Computed values

Compound & Space group & System & Theory & Volume [Å^3/atom] \\
\hline
PbTaGe$_2$ & Pmm2 & - & AM05 & 25.5 \\
RuMo$_4$ & I4/mmm & at a pressure of 3 GPa & PBE & 15.5 \\
ZrTi$_2$N$_2$O & I4mm & biaxially strained by +1.5% in the (100) plane & MACE-MPA-0 (machine-learned potential) & 11.0 \\
zirconium disulfide & P2$_1$/c & uniaxial strain ε = +1.5% along [001] & PET-OMAD-S (machine-learned potential) & 20.0 \\